Compound; Symmetry; Functional; Remark; Formation enthalpy [eV/atom]
rhombohedral PdSnF6; R-3; vdW-DF-cx; doubtful: it includes the strain energy of another functional's geometry; -1.89
orthorhombic ordered Nb0.5Ta0.5B; Pmc21; r²SCAN; -; -0.86